First-principles data

TASK predicts that Si_C near the 4H-SiC(11-20)/SiO2 interface (0.3 Å into the 4H-SiC from interface 2, at a site bonded to 1 O + 3 Si) (remark: one site in one model; one charge is only metastable; includes a wider rearrangement of the stack; the same calculation in HSE06 missed its lab check) has a thermodynamic transition level ε(0/-2) relative to the 4H-SiC valence band maximum of 3.22 eV. TASK predicts that an O vacancy near the interface of Al2O3 on 4H-SiC(0001) (1.8 Å into the amorphous Al2O3 from interface 2, the C face, (000-1), of 4H-SiC against Al2O3, at a site bonded to 3 Al) (remark: one site in one model; the glass itself may hold the carrier; includes a wider rearrangement of the stack; not converged with the cell's size; a lower structure may be missing; the same calculation in HSE06 missed its lab check) has a thermodynamic transition level ε(+2/+1) relative to the 4H-SiC valence band maximum of 0.54 eV.